- CsCaYF₆ (space group Imma): r2SCAN shifted to the HSE06 gap refractive index at long wavelengths 1.40, electronic permittivity 1.95, refractive index at 589 nm 1.40, birefringence at long wavelengths 0.012, birefringence at 589 nm 0.012, Abbe number 87
- Mg₄IrAu₂ (space group R3̄m): r2SCAN meta-GGA nearest neighbours (Mg–Au) 2.73 Å, nearest neighbours (Mg–Ir) 2.75 Å
- Fe₂B₂O₅ (space group P1̄): r2SCAN+U elastic constant (C24) 4.2 GPa, elastic constant (C25) 7.8 GPa, elastic constant (C26) -39.3 GPa, elastic constant (C34) 10.7 GPa, elastic constant (C35) 29.4 GPa, elastic constant (C36) -1.5 GPa
- Cu₃MnSe₄ (space group P4̄3m): r2SCAN meta-GGA site moments (Cu) -0.17 μB, site moments (Mn) 3.04 μB, site moments (Se) -0.12 μB
- LaScAu2 (space group P4/mmm): r2SCAN meta-GGA plasma frequency 4.94 eV, rms Fermi velocity 5.80 ×10⁵ m/s, resistivity times mean free path 12.3 ×10⁻¹⁶ Ω m², lowest plasma frequency 3.44 eV, highest plasma frequency 5.54 eV, resistivity times mean free path along best axis 9.94 ×10⁻¹⁶ Ω m²
- SrPdPt₂Ga₂ (space group P3̄m1): r2SCAN meta-GGA colour CIELAB (L*) 79, colour CIELAB (a*) 0.00, colour CIELAB (b*) -1, colour CIELAB (C*) 1
- Mg₂Pd₅Al (space group Pbam): r2SCAN meta-GGA colour CIELAB (L*) 84, colour CIELAB (a*) 2, colour CIELAB (b*) 5, colour CIELAB (C*) 5
- Ba3ZnTiWO9 (space group P63mc): r2SCAN meta-GGA mean Bader charge (Ba) 1.61 e, mean Bader charge (Zn) 1.40 e, mean Bader charge (Ti) 2.24 e, mean Bader charge (W) 3.06 e, mean Bader charge (O) -1.28 e
- Hf₃Ir₂Ga₃ (space group P6̄2m): r2SCAN meta-GGA reflectance (450 nm) 52 %, reflectance (550 nm) 56 %, reflectance (633 nm) 56 %, reflectance (650 nm) 56 %
- Ca₂RhZn₃Ge₄ (space group P4̄m2): r2SCAN meta-GGA permittivity at 633 nm (ε1) -1.9, permittivity at 633 nm (ε2) 11
- Nb5Mn3 (space group P4/mmm): r2SCAN meta-GGA calculated band gap 0.00 eV
- Tb₄Mg₃Co₂ (space group P2/m): r2SCAN meta-GGA field gradient Vzz (Co) 3.33 ×10²¹ V/m², field gradient's asymmetry (Co) 0.79, quadrupole coupling size (Co) 33.9 MHz, highest NQR line (Co) 6.77 MHz
- CeMoBO6 (space group P21/c): r2SCAN+U mean electron mass 7.60 m_e
- Na₄Sc₃CrTe₈ (space group R3̄m): r2SCAN+rVV10 mean Bader charge (Na) 0.85 e, mean Bader charge (Sc) 1.71 e, mean Bader charge (Cr) 1.10 e, mean Bader charge (Te) -1.20 e
- PtPS (space group Pbcn): r2SCAN+rVV10 hole mass (along a) 1.0 m_e, hole mass (along b) 1.3 m_e, hole mass (along c) 3.8 m_e
- Ti₂MoIn (space group P4/mmm): r2SCAN meta-GGA elastic constant (C11) 239 GPa, elastic constant (C12) 99.5 GPa, elastic constant (C13) 95.7 GPa, elastic constant (C33) 182 GPa, elastic constant (C44) 60.6 GPa, elastic constant (C66) 68.2 GPa